Computed values

GGA-PBE predicts that the (1 0 0) facet of Ge1 Sn1 in Fmmm, orthorhombic (11.0 Å film) has a work function of 4.17 eV.

GGA-PBE gives Al4 Ta1 Ti1 in Amm2, orthorhombic a D(E) averaged from about 0.2 eV below to about 0.2 eV above E_F of 0.423 states/eV per atom.

r²SCAN predicts that the point defect v(Ge)^× (4-fold site) in gamma-Ge3N4 in Fd-3m, cubic (28-atom cell, Ge-rich) has a formation enthalpy of 8.51 eV.

r2SCAN+rVV10 gives the point defect Br(S) in C1 Hf2 S1 in R-3m, rhombohedral (1 in 7) a D(E) averaged from about 0.4 eV below to about 0.4 eV above E_F of 0.306 states/eV per atom.

GGA-PBE gives the (1 1 0) facet of Ge1 Ni1 Pt1 Si1 in P4mm, tetragonal (9.5 Å film) a D(E) averaged from about 0.2 eV below to about 0.2 eV above E_F of 0.247 states/eV per atom.

r²SCAN predicts that the (110) surface of MoGeSi in I4mm (6.9 Å film) has a D(E) averaged from about 0.2 eV below to about 0.2 eV above E_F of 0.664 states/eV per atom.

GGA-PBEsol gives the point defect v(K)^× in K1 O1 S1 Y1 in Pmm2, orthorhombic (32-atom cell) a total spin magnetic moment of the cell of 0.999 μ_B and a highest spin moment of any atom of 0.255 μ_B.

GGA-PBEsol predicts that As1 Hg2 I1 in R3m, rhombohedral has a formation enthalpy of -0.13 eV atom⁻¹.